Calculations on BaSr2SiO5 in I4/mcm, No. 140 with PBEsol, at the ground state's structure yield an estimated depth of Ce³⁺'s 5d level below the conduction band of 1.42 eV.

Calculations on Gd10Lu3Sc3O24 in P-1, No. 2 with r2SCAN+U, at the ground state's structure yield an estimated depth of Ce³⁺'s 5d level below the conduction band of 0.22 eV.

With r2SCAN+U, at the ground state's structure, we obtain for monocalcium aluminate in P63, No. 173 an estimated depth of Ce³⁺'s 5d level below the conduction band of 0.77 eV.

Calculations on CaLaMgPN4 in I-4, No. 82 with PBEsol, at the ground state's structure yield an estimated depth of Ce³⁺'s 5d level below the conduction band of 0.41 eV.